First-principles data

compound, system, method, remark, result
wurtzite Zn0.67Mg0.33O alloyed with Be at 8.33% of the cation sites, "zero stress, single Zn28Mg16Be4O48 SQS, monodomain state", GGA-PBEsol, the same calculation in r2SCAN+rVV10 missed its lab check, "piezoelectric charge coefficient (d33) 14.1 pm/V; piezoelectric charge coefficient (d31) -6.5 pm/V; piezoelectric charge coefficient (d15) -9.9 pm/V; substrate-clamped piezoelectric response d33,f along c 7.20 pm/V"
"(Ca, Hf)-codoped w-AlN with Ca on 12.5% and Hf on 12.5% of cation sites", "zero stress, single Al36Ca6Hf6N48 SQS, monodomain state", r²SCAN+rVV10, this method missed its lab check, "piezoelectric charge coefficient (d33) 12.8 pm/V; piezoelectric charge coefficient (d31) -4.9 pm/V; piezoelectric charge coefficient (d15) -3.1 pm/V; substrate-clamped piezoelectric response d33,f along c 7.99 pm/V"
wurtzite Al0.67Sc0.33N alloyed with In at 2.08% of the cation sites, "zero stress, single Al31Sc16InN48 SQS, monodomain state", DFT-LDA, the same calculation in r2SCAN+rVV10 missed its lab check, "piezoelectric charge coefficient (d33) 32.4 pm/V; piezoelectric charge coefficient (d31) -11.6 pm/V; piezoelectric charge coefficient (d15) -2.7 pm/V; substrate-clamped piezoelectric response d33,f along c 15.00 pm/V"
"(Be, Zr)-codoped w-AlN with Be on 16.7% and Zr on 16.7% of cation sites", "zero stress, single Al32Be8Zr8N48 SQS, monodomain state", GGA-PBEsol, the same calculation in r2SCAN+rVV10 missed its lab check, "piezoelectric charge coefficient (d33) 15.7 pm/V; piezoelectric charge coefficient (d31) -5.8 pm/V; piezoelectric charge coefficient (d15) -2.1 pm/V; substrate-clamped piezoelectric response d33,f along c 9.71 pm/V"
"(Zn, Ti)-codoped w-Al0.67Sc0.33N with Zn on 4.17% and Ti on 4.17% of cation sites", "zero stress, single Al28Sc16Ti2Zn2N48 SQS, monodomain state", r²SCAN+rVV10, this method missed its lab check, "piezoelectric charge coefficient (d33) 27.6 pm/V; piezoelectric charge coefficient (d31) -9.8 pm/V; piezoelectric charge coefficient (d15) -2.3 pm/V; substrate-clamped piezoelectric response d33,f along c 13.93 pm/V"
w-AlN with 4.17% of the anion sites occupied by C and 4.17% by O, "relaxed lattice, Al48C2N44O2 simulation cell, single ferroelectric domain", HSE06 hybrid DFT, the same calculation in r2SCAN+rVV10 missed its lab check, "piezoelectric charge coefficient (d33) 5.9 pm/V; piezoelectric charge coefficient (d31) -2.3 pm/V; piezoelectric charge coefficient (d15) -2.6 pm/V; substrate-clamped piezoelectric response d33,f along c 4.46 pm/V"
wurtzite GaN with Be on 8.33% of the cation sites and Ge on 8.33% of the cation sites, "stress-free, one quasi-random Ga40Be4Ge4N48 cell, single domain", r²SCAN+rVV10, this method missed its lab check, "piezoelectric charge coefficient (d33) 2.3 pm/V; piezoelectric charge coefficient (d31) -1.2 pm/V; piezoelectric charge coefficient (d15) -2.7 pm/V; substrate-clamped piezoelectric response d33,f along c 1.68 pm/V"
wurtzite GaN alloyed with Gd at 33.3% of the cation sites, "zero stress, single Ga32Gd16N48 SQS, monodomain state", r2SCAN meta-GGA, the same calculation in r2SCAN+rVV10 missed its lab check, "piezoelectric charge coefficient (d33) 13.1 pm/V; piezoelectric charge coefficient (d31) -6.2 pm/V; piezoelectric charge coefficient (d15) -6.1 pm/V; substrate-clamped piezoelectric response d33,f along c 6.83 pm/V"
"Gd,Ta-codoped polar orthorhombic HfO2 (Pca2₁) with 6.25% Gd and 6.25% Ta on the cation sites", "fully relaxed, one Hf28Gd2Ta2O64 special quasirandom structure (SQS), single-domain, x_1 along the long axis and x_3 along P, with P referenced to fluorite", HSE06 hybrid DFT, not checked against measurements, "piezoelectric charge coefficient (d33) -1.8 pm/V; piezoelectric charge coefficient (d31) -4.6 pm/V; piezoelectric charge coefficient (d32) -1.4 pm/V; piezoelectric charge coefficient (d15) -3.6 pm/V; piezoelectric charge coefficient (d24) 6.1 pm/V; substrate-clamped piezoelectric response d33,f along c -3.42 pm/V"
polar orthorhombic (Pca21) ZrO2 with Al on 6.25% of the cation sites and F on 3.12% of the anion sites, "stress-free, one quasi-random Zr30Al2O62F2 cell, single domain, axis 1 the long one and 3 along the polarization as counted from fluorite", DFT-LDA, not checked against measurements, "piezoelectric charge coefficient (d33) -4.2 pm/V; piezoelectric charge coefficient (d31) -3.4 pm/V; piezoelectric charge coefficient (d32) -1.6 pm/V; piezoelectric charge coefficient (d15) -12.5 pm/V; piezoelectric charge coefficient (d24) 7.8 pm/V; substrate-clamped piezoelectric response d33,f along c -5.73 pm/V"
wurtzite Al0.75Sc0.25N with La on 12.5% of the cation sites, "stress-free, one quasi-random Al30Sc12La6N48 cell, single domain", DFT-LDA, the same calculation in r2SCAN+rVV10 missed its lab check, "piezoelectric charge coefficient (d33) 23.3 pm/V; piezoelectric charge coefficient (d31) -9.6 pm/V; piezoelectric charge coefficient (d15) -6.9 pm/V; substrate-clamped piezoelectric response d33,f along c 12.04 pm/V"
polar orthorhombic (Pca21) ZrO2 with Co on 3.12% of the cation sites and compensating vacancies on 1.56% of the O sites, "fully relaxed, one Zr31CoO63 special quasirandom structure (SQS), single-domain, x_1 along the long axis and x_3 along P, with P referenced to fluorite", GGA-PBEsol, not checked against measurements, "piezoelectric charge coefficient (d33) -2.3 pm/V; piezoelectric charge coefficient (d31) -2.4 pm/V; piezoelectric charge coefficient (d32) -3.6 pm/V; piezoelectric charge coefficient (d15) -3.4 pm/V; piezoelectric charge coefficient (d24) 9.8 pm/V; substrate-clamped piezoelectric response d33,f along c -4.20 pm/V"
wurtzite Al0.75Sc0.25N with Ge on 6.25% of the cation sites and compensating vacancies on 2.08% of the cation sites, "stress-free, one quasi-random Al32Sc12Ge3N48 cell, single domain", HSE06 hybrid DFT, the same calculation in r2SCAN+rVV10 missed its lab check, "piezoelectric charge coefficient (d33) 13.4 pm/V; piezoelectric charge coefficient (d31) -4.6 pm/V; piezoelectric charge coefficient (d15) -2.8 pm/V; substrate-clamped piezoelectric response d33,f along c 8.97 pm/V"
wurtzite AlN with Be on 8.33% of the cation sites and Ti on 8.33% of the cation sites, "stress-free, one quasi-random Al40Be4Ti4N48 cell, single domain", r²SCAN+rVV10, this method missed its lab check, "piezoelectric charge coefficient (d33) 7.2 pm/V; piezoelectric charge coefficient (d31) -2.6 pm/V; piezoelectric charge coefficient (d15) -1.9 pm/V; substrate-clamped piezoelectric response d33,f along c 5.33 pm/V"
polar orthorhombic (Pca21) Hf0.5Zr0.5O2 with Ge on 3.12% of the cation sites and uncompensated vacancies on 1.56% of the O sites, "stress-free, one quasi-random Zr16Hf15GeO63 cell, single domain, axis 1 the long one and 3 along the polarization as counted from fluorite", GGA-PBEsol, not checked against measurements, "piezoelectric charge coefficient (d33) -2.7 pm/V; piezoelectric charge coefficient (d31) -2.4 pm/V; piezoelectric charge coefficient (d32) -2.7 pm/V; piezoelectric charge coefficient (d15) -5.1 pm/V; piezoelectric charge coefficient (d24) 8.6 pm/V; substrate-clamped piezoelectric response d33,f along c -4.31 pm/V"
wurtzite GaN with Y on 41.7% of the cation sites, "stress-free, one quasi-random Ga28Y20N48 cell, single domain", GGA-PBEsol, the same calculation in r2SCAN+rVV10 missed its lab check, "piezoelectric charge coefficient (d33) 26.6 pm/V; piezoelectric charge coefficient (d31) -11.3 pm/V; piezoelectric charge coefficient (d15) -6.4 pm/V; substrate-clamped piezoelectric response d33,f along c 11.87 pm/V"